DFT results

formula, symmetry, system, functional, remark, resonance frequency for phonon scattering [THz]
wurtzite AlN, #186, "Fe at the Al position (FeAl), charge state -1, 4 unpaired electrons", HSE06 (partly with r²SCAN force constants) + T-matrix, not checked against measurements; the defect's scattering is probably a little low; a weak resonance can come from the cell's size; leaves out scattering by the defect's spin or reorientation, 2.6